First-principles data

InAl3P2Sb2 (Cm) by PET-MAD-S 1.6 (machine-learned potential) => incompressibility 61 GPa
SrPdSi3 (I4mm, tetragonal) by r²SCAN => incompressibility 93 GPa
Co3Pt6NiPd2 (P-1, triclinic) by GGA-PBEsol => incompressibility 250 GPa
Ag3Al5 (P-6m2, hexagonal) by HSE => incompressibility 88 GPa
TiPtRu2 (P4/mmm, tetragonal) by PET-OMat-S (machine-learned potential) => incompressibility 238 GPa
La2IrAg (P4/mmm) by MACE-MPA-0 (machine-learned potential) => incompressibility 74 GPa
Pb3CdSeTe3 (Amm2, orthorhombic) by GGA-PBEsol => incompressibility 32 GPa
CdZn5S3Te3 (P3m1, trigonal) by PET-OMAD-S (machine-learned potential) => incompressibility 55 GPa
MgPdTe (F-43m, cubic) by GGA-PBEsol => incompressibility 85 GPa
ZnCdAl2Br8 (P1) by HSE06+D3(BJ) => incompressibility 12 GPa
ordered Sr0.5Ca1.5Pt3Cu (R3m, rhombohedral) by PET-OMat-S (machine-learned potential) => incompressibility 109 GPa
ZrIrCoAl (F-43m, cubic) by GGA-PBEsol => incompressibility 199 GPa
BaGd2O3 (C2/m, monoclinic) by SevenNet-0 (machine-learned potential) => incompressibility 91 GPa
ordered Cd0.6Hg0.4Te (R3m, rhombohedral) by Stillinger-Weber (force field) => incompressibility 42 GPa
K5H4F (C2/m, monoclinic) by PET-MAD-S 1.6 (machine-learned potential) => incompressibility 17 GPa
InAl5P4As2 (P3m1, trigonal) by PET-MAD-S 1.6 (machine-learned potential) => incompressibility 73 GPa
Sc4Al2CN (P-3m1, trigonal) by GGA-PBEsol => incompressibility 101 GPa
ordered HgS0.75Se0.25 (P3m1, trigonal) by GGA-PBEsol => incompressibility 57 GPa
Ca3MgPBiI2 (Pm) by PET-MAD-S 1.6+D3(BJ) (machine-learned potential) => incompressibility 31 GPa
ScHfN (P-6m2) by HSE12s => incompressibility 140 GPa
LaCuZnAl2 (I-4m2, tetragonal) by PET-MAD-S 1.6 (machine-learned potential) => incompressibility 84 GPa
Be4SeO3 (P-43m, cubic) by PET-OMat-S (machine-learned potential) => incompressibility 140 GPa
TaIrSi (F-43m, cubic) by GGA-PBEsol => incompressibility 229 GPa
Ni2AuCu3 (P4/mmm, tetragonal) by GGA-PBEsol => incompressibility 188 GPa